DFT results

SrTe3 (#113) was studied in DFT-LDA (remark: doubtful: it includes the strain energy of another functional's geometry), where its formation energy per atom equals -0.80 eV per atom.

Within DFT (PBEsol), CsMg2Cd2As3 (#99) is found to have a formation energy per atom of -0.44 eV per atom.

Within rev-vdW-DF2, In3Ga2AsSb4 (Imm2) (remark: doubtful: it includes the strain energy of another functional's geometry) is found to have a formation energy per atom of -0.10 eV per atom.

Sc2Ni2Ge3 (#63) was studied in BLYP (remark: doubtful: it includes the strain energy of another functional's geometry), where its formation energy per atom equals -0.54 eV per atom.

Zn3V2O8 (C2/m) was studied in DFT (PBEsol), where its formation energy per atom equals -1.94 eV per atom.

CaZn2Ga (R-3m) was studied in r2SCAN meta-GGA, where its formation energy per atom equals -0.27 eV per atom.

Within HSE06 hybrid DFT, RuPtP (#216) (remark: doubtful: it includes the strain energy of another functional's geometry) is found to have a formation energy per atom of -0.66 eV per atom.

Zr3NbIn2C2 (#156) was studied in LAK (remark: doubtful: it includes the strain energy of another functional's geometry), where its formation energy per atom equals -0.70 eV per atom.

Within DFT (PBEsol), YLuTa2N4O2 (#42) is found to have a formation energy per atom of -1.97 eV per atom.

Within r2SCAN meta-GGA, Cs3Rb2CuSbP (#160) is found to have a formation energy per atom of -0.43 eV per atom.

Within DFT (PBEsol), Ti3Fe4In (P4/mmm) is found to have a formation energy per atom of -0.31 eV per atom.

Within r2SCAN meta-GGA, CoIn8 (#189) is found to have a formation energy per atom of 0.04 eV per atom.